Computed values

compound & space group & case & functional & remark & result \\
\hline
monoclinic Sc5SeS5 & C2/m & (100) slab, 10.9-Å-thick slab & HSE06 hybrid DFT & doubtful: it includes the strain energy of another functional's geometry & specific surface energy 1.5 J/m^2 \\
trigonal ZrW2CrMo2N6 & P312 & - & MACE-MPA-0 (machine-learned potential) & - & elastic stiffness constant C44 106.0 GPa; highest Γ-point phonon frequency of the simulation cell 609.8 cm^-1; VRH Poisson's ratio 0.328; polycrystalline longitudinal elastic wave velocity vl 6.744 km/s; vt (polycrystal) 3.416 km/s; Debye temperature from elastic constants 526.2 K \\
lacunar spinel Ti4GaS8 & - & - & r2SCAN meta-GGA & - & a-axis length 9.969 Å; density ρ 3.471 g/cm3; average nearest-neighbor distance ⟨dNN⟩ 2.342 Å; shortest nearest-neighbor distance 2.286 Å \\
rhombohedral In4Te2SeS & R3m & chlorine substituting for tellurium (site 2 of 2), site fraction 1/8 & PET-MAD-S 1.6+D3(BJ) (machine-learned potential) & - & substitution energy -0.6 eV \\
triclinic V3MnRe2Co3Pt3 & P-1 & - & MACE-MPA-0 (machine-learned potential) & - & cell volume per atom 13 Å3/atom \\
D022 tantalum trialuminide & - & bismuth substituting for aluminum (site 1 of 2), site fraction 1/27 & PET-MAD-S 1.6 (machine-learned potential) & - & substitution energy 3.4 eV \\
tetragonal Hf4NbN4 & I4/m & neutral hafnium vacancy, 36-atom host supercell & r2SCAN meta-GGA & - & average DOS within approximately ±0.4 eV of the Fermi level 0.353 states/eV per atom \\
Sc3GaO & Cmcm & (110) surface, 6.4 Å film & r2SCAN+D3(BJ)-ATM & - & specific surface energy 1.7 J/m^2 \\
tetragonal BaRh2GeP & I4mm & - & DFT (PBEsol) & - & calculated band gap 0.0 eV \\
In2GaP2Sb & Cm & - & HSE06 hybrid DFT & - & cell volume per atom 27 Å3/atom \\
zinc silicate-V & Imma & indium substituting for silicon, site fraction 1/4 & r2SCAN meta-GGA & - & total spin moment per cell 1 Bohr magnetons; largest on-site spin moment 0.207 Bohr magnetons \\
trigonal PbGeTeO6 & P312 & vanadium substituting for tellurium, site fraction 1/6 & r2SCAN meta-GGA & doubtful & substitution energy -3.0 eV \\
monoclinic Ba3Hf3AsP5 & Cm & - & r2SCAN+rVV10 & - & formation energy per atom -1.3 eV per atom \\
HfCrPt6 & P4/mmm & Y substituting for Hf, 1 in 4 & DFT (PBEsol) & - & average DOS within approximately ±0.4 eV of the Fermi level 0.887 states/eV per atom; spin polarisation near the Fermi level 52.02 %; total spin moment per cell 10.9 Bohr magnetons; largest on-site spin moment 2.925 Bohr magnetons \\
monoclinic MgZnPb4Sn4Te10 & Pm & - & DFT (PBEsol) & - & density ρ 7.151 g/cm3; average nearest-neighbor distance ⟨dNN⟩ 2.995 Å; a-axis length 7.622 Å; b-axis length 4.469 Å; unit-cell parameter c 18.32 Å; lattice angle β of the conventional cell 96.73 degrees \\
orthorhombic MgTi2CuZn2CdSi2 & Amm2 & - & r2SCAN meta-GGA & - & density ρ 5.706 g/cm3; average nearest-neighbor distance ⟨dNN⟩ 2.495 Å; a-axis length 3.890 Å; b-axis length 11.25 Å; unit-cell parameter c 6.423 Å; average bond length from Mg to its 15 closest atoms 3.016 Å \\
tetragonal Ta3Ni2 & I4/mmm & neutral tantalum vacancy (13-fold site), 25-atom host supercell & HSE06 hybrid DFT & - & average DOS within approximately ±0.4 eV of the Fermi level 0.591 states/eV per atom \\
magnesium metasilicate post-perovskite & - & arsenic substituting for magnesium, site fraction 1/6 & optB86b-vdW & - & total spin moment per cell 1 Bohr magnetons; largest on-site spin moment 0.337 Bohr magnetons \\
Y3Cu2 & Cmmm & (100) surface, 8.9 Å film & r2SCAN meta-GGA & - & average nearest-neighbor distance ⟨dNN⟩ 2.727 Å; height difference between the highest and lowest nuclei in the film 6.725 Å; shortest nearest-neighbor distance 2.508 Å \\
double perovskite MgLa2RhO6 & - & - & PBEsol+DMFT & - & calculated band gap 0.0 eV \\
ScRh4 & I4/m & - & HSE06 hybrid DFT & doubtful: it includes the strain energy of another functional's geometry & formation energy per atom -0.5 eV per atom \\
orthorhombic strontium molybdate (SrMoO4) & Cmcm & (100) slab, 3.8-Å-thick slab & HSE06 hybrid DFT & - & specific surface energy 0.3 J/m^2 \\
half-Heusler VCoGe & - & - & r2SCAN meta-GGA & - & a-axis length 5.469 Å \\
monoclinic MnNi2S6 & C2/m & two-dimensional crystal, 2-layer slab & r2SCAN meta-GGA & - & CBM depth below vacuum 5.6 eV \\
orthorhombic TiCoSn & Pnma & (100) slab, 12.4-Å-thick slab & r2SCAN meta-GGA & - & specific surface energy 1.7 J/m^2 \\
orthorhombic Cs2AgAuBr5Cl & Fmm2 & - & MACE-MPA-0 (machine-learned potential) & - & highest Γ-point phonon frequency of the simulation cell 279.3 cm^-1; ΔH_mix relative to Cs2AgAuCl6 (I4/mmm) and Cs2AgAuBr6 (I4/mmm) 3.778 meV/atom \\
tetragonal Sc3PdGa2 & P4/mmm & - & PET-MAD-S 1.6 (machine-learned potential) & - & lowest ω_opt(Γ) (< 0 if imaginary) 76.64 cm^-1 \\
Ba2AuZn3 & Fmmm & neutral Ba vacancy (next to 2 Au and 10 Zn), 36-atom cell, from the pure elements & HSE06 hybrid DFT & doubtful: it includes the strain energy of another functional's geometry & ΔEf 2.3 eV \\
cubic Fe2GaAl & Fm-3m & neutral iron vacancy, 32-atom host supercell & DFT (PBEsol) & doubtful: the cell, or its vacuum, may be too small for this result & largest on-site spin moment 1.891 Bohr magnetons \\
orthorhombic Al3PAs2 & Imm2 & - & DFT (PBEsol) & - & cell volume per atom 22 Å3/atom \\
hexagonal Hf4AlC2Se & P-6m2 & (11-20) slab, 6.6-Å-thick slab & HISS & - & vacuum work function 3.5 eV \\
rhombohedral Te4O9 & R-3 & - & DFT-LDA & doubtful: it includes the strain energy of another functional's geometry & formation energy per atom -1.3 eV per atom \\